First-principles data

Within r²SCAN, triclinic B5Ga18GdN24 (space group P1) is found to have a shear modulus of 115 GPa and a tensile modulus of 290 GPa.